Sr6Ir(CN2)2N3 (P21212) was studied in r2SCAN meta-GGA, where its mean field temperature equals 95 K and its Curie Weiss temperature equals -92 K.